Within r2SCAN+D3(BJ), Zr2Sn3S6Se4 (P3m1) is found to have an average electron effective mass of 0.58 m₀.

Within DFT (PBEsol), BiTaO4 (P2/c) (remark: doubtful) is found to have an average electron effective mass of 1.43 m₀.

Within DFT (PBEsol), BaNb2O6 (Pmma) (under biaxial strain of -1.2% in the (001) plane) (remark: doubtful: the result may have an error that comes from the set-up or the analysis) is found to have an average electron effective mass of 0.60 m₀.

Sn2S3Se (P-1) was studied in DFT (LDA) (remark: doubtful), where its average electron effective mass equals 0.36 m₀.

arsenopyrite-type IrN2 (under uniaxial strain of +1% in the [010] direction, other dimensions fixed) was studied in hybrid DFT (HSE06), where its average electron effective mass equals 1.43 m₀.

Within DFT (PBEsol), Hf3ZrO8 (I-42m) (-2% biaxial strain in the (001) plane) is found to have an average electron effective mass of 0.96 m₀.

Within DFT (r2SCAN), keatite (SiO2) (P43212) (-1.5% [110] uniaxial strain) is found to have an average electron effective mass of 0.53 m₀. Experiment gives SiO2 (amorphous) an electron mass of 0.5 m_e (film, tunnelling effective mass, thermally grown thin oxide, Fowler-Nordheim tunnelling).

Within TASK, MgAl2Se2S2 (P-4) is found to have an average electron effective mass of 0.45 m₀.

Pb2Zn2SeTe3 (P-4m2) was studied in hybrid DFT (HSE06), where its average electron effective mass equals 0.86 m₀.

C4H6I2N2Zn (Cmcm) was studied in r2SCAN+D3(BJ), where its average electron effective mass equals 1.15 m₀.

Within DFT (PBEsol), Li2AgAsI6 (R-3) is found to have an average electron effective mass of 0.44 m₀.

Within WC, Na2LaYSe4 (P2/m) (remark: doubtful) is found to have an average electron effective mass of 0.51 m₀.

SiGeO4 (Cmmm) was studied in DFT (r2SCAN), where its average electron effective mass equals 0.36 m₀.

Ca2TiO3F2 (P4/nmm) was studied in DFT (PBEsol), where its average electron effective mass equals 0.82 m₀.

Within rVV10, C15H7Cl2N4O2 (P21/c) (under an applied pressure of 0.5 GPa) (remark: doubtful: the gap is so narrow that the bands may be inverted) is found to have an average electron effective mass of 0.80 m₀.

CB4Cl6O (R3m) was studied in rVV10 (remark: doubtful), where its average electron effective mass equals 2.14 m₀.